Simulation summary

Task: estimate the r2SCAN on HSE06 geometries result for a Hf–vacancy defect pair (Hf_Al–V_N) in wurtzite AlN in P6_3mc (charge -1, spin 1/2, about C1 symmetry, nucleus: Al with 4 N at 1.87 to 1.90 Å, 3.32 Å from the atom with the most spin).
Answer: ²⁷Al quadrupolar coupling constant 1.83 MHz and spin density integrated over the atom's Voronoi cell 0.002 electrons

Q: What does r2SCAN on HSE06 geometries give for a Mg–Cu defect pair (Mg_Al–Cu_i) in alpha-Al2O3 in R-3c (charge -1, spin 1/2, about C3 symmetry, nucleus: Al with 3 O at 1.79 Å and 1 Cu at 2.12 Å, with the most spin) (remark: this charge is never the stable one)?
A: The ²⁷Al quadrupolar coupling constant is -16.1 MHz and the spin density integrated over the atom's Voronoi cell is 0.271 electrons.